First-principles data

DFT-r2SCAN run on YScAl2 (space group No. 123), (100) surface plane, 2 Al termination above YSc finished: work function φ = 3.94 eV
r2SCAN+rVV10 run on Ca4Ru (space group No. 72) finished: bulk interlayer spacing = 7.16 angstrom, shortest interlayer contact = 3.89 angstrom